compound; case; functional; remark; result
aqueous equilibrium [Ti(H2O)7]⁴⁺ + Cl⁻ ⇌ [TiCl(H2O)5]³⁺ + 2 H2O; -; r2SCAN-D4/SMD//B3LYP-D4 with no outer waters; "the same calculation in ωB97M-V/SMD missed its lab check; the method's mean absolute error on like measurements is 8.8 log units"; base-10 logarithm of the binding constant K at 25 °C 17.2
MeOH adsorbed on bare hexagonal La2O3(0001); molecularly adsorbed at 0.83 per nm²; rev-vdW-DF2//r2SCAN+rVV10; at best metastable, as a reacted form is lower in r2SCAN+rVV10; adsorbate binding energy E_b (more negative = stronger binding) -0.71 eV
cleavage of the ZnCl–OAc bond in gas-phase ZnCl(OAc); -; B2GP-PLYP-D3(BJ)//ωB97X-D3(BJ); not checked against measurements; bond strength (BDE, 0 K) 4.32 eV
AlMe3 adsorbed on bare amorphous HfO2; molecularly adsorbed at 0.84 per nm²; RPBE-D3//r2SCAN+rVV10; "not checked against measurements; one small patch, and a learned potential made the glass"; energy of adsorption from one-half of an isolated hexamethyldialuminum molecule -1.48 eV
hydroxylated m-ZrO2(-111), bridging OH coverage 4.5 nm⁻²; "reaction O-H* + HfCl4 → O-HfCl3* + HCl at a full inhibitor layer of aniline (bound by aniline + OH* → C6H6N* + H2O; 2.3 per nm²), less one molecule per cell,, at a gas pressure of 10 Pa, in a 1.33 nm² simulation cell"; transition-state theory on optB88-vdW//r2SCAN+rVV10; "not checked against measurements; from a constrained structure, not a true saddle; the true top may be higher; with estimated vibrations"; "Arrhenius E_a of the reaction from the adsorbed state at 250 °C 0.84 eV; base-10 logarithm of the unimolecular rate constant from the adsorbed state in s⁻¹ at 250 °C 5.1; log10 of the reaction probability at 250 °C 0.0"
CH3CH2CH3 adsorbed on Si-terminated IrSi(011) (axes b < a < c); -; rev-vdW-DF2; -; C–C bond distance in the adsorbate 1.52 Å
the aqueous conversion of [Ce(HO2)(H2O)6]²⁺ (distorted square antiprismatic, doublet, ligand bound by 1 O and 1 OH, protonated at coordinated O) to [Ce(HO2)(H2O)7]²⁺ (capped square antiprismatic, doublet, ligand bound by 1 O and 1 OH, protonated at coordinated O); "balanced by liquid water; ligand, in any protonation state: peroxide"; PBE0-D3(BJ)/SMD//B3LYP-D4 with no outer waters; not checked against measurements; standard Gibbs energy change (ΔG°, 25 °C) 2.2 kJ mol⁻¹
Mo(100) slab with a single Cl-for-Mo substitution at 4.6 Å depth; -; r2SCAN+rVV10 on rescaled rev-vdW-DF2 geometries; the same calculation in rev-vdW-DF2 missed its lab check on pure metals; Cl-for-Mo substitutional energy with μ(Cl) = E(HCl, gas) − ½E(H2, gas) and μ(Mo) = E(solid Mo) per atom 4.48 eV